Computed values

CsSbSe2 [R-3m, rhombohedral] by r²SCAN+rVV10 → ΔHf -0.78 eV/atom
ReNb2Ti [F-43m, cubic] by DFT-r2SCAN → ΔHf -0.19 eV/atom
SrLiP [P-6m2, hexagonal] by DFT-r2SCAN → ΔHf -1.07 eV/atom
LaBAs2 [I-42d, tetragonal] by DFT-r2SCAN → ΔHf -0.61 eV/atom
ZnPdSr2Sb2 [P-6m2, hexagonal] by r²SCAN+rVV10 → ΔHf -0.89 eV/atom
MoV2O8 [Cm, monoclinic] by DFT-r2SCAN → ΔHf -2.28 eV/atom
Al7Cu5Y [Imm2, orthorhombic] by DFT-r2SCAN → ΔHf -0.38 eV/atom
CuZnAs [F-43m] by DFT-HSE06 → ΔHf -0.12 eV/atom